DFT results

amorphous InGaZnO4 of low density (5.24 g/cm³), Ga atom (with a share of the trapped electrons; neighbours O at 1.84, 1.86 and 2.02 Å; nearest metal In at 2.64 Å; 1.48 Å from the defect) at an O vacancy (charge 0; the missing O was bonded to 1 In, 1 Ga and 2 Zn; nearest metals Ga at 1.5 Å, In at 1.9 Å, Zn at 2.4 Å, Zn at 2.5 Å and Zn at 3.6 Å); LAK on r2SCAN geometries (remark: such values missed their lab check; a learned potential made the glass); ⁷¹Ga NMR quadrupolar coupling parameter C_Q: 24.8 MHz; EFG asymmetry parameter η: 0.38